DFT-r2SCAN run on MnIr7 [Fm-3m] finished: N(EF) = 0.73 per eV per atom
DFT-r2SCAN run on Pd2VAl [P4/mmm] finished: N(EF) = 0.45 per eV per atom
DFT-r2SCAN run on Sc2AuSi [Amm2] finished: N(EF) = 0.32 per eV per atom
DFT-r2SCAN run on PrPdCd [P-62m] finished: N(EF) = 0.68 per eV per atom
DFT-r2SCAN run on CePtAl [Pnma] finished: N(EF) = 0.93 per eV per atom
DFT-r2SCAN run on Hf4NiSi [I422] finished: N(EF) = 0.98 per eV per atom
DFT-r2SCAN run on Sr3Rh8B6 [Fmmm] finished: N(EF) = 0.27 per eV per atom
DFT-r2SCAN run on WAl6Ge [Pm-3] finished: N(EF) = 0.31 per eV per atom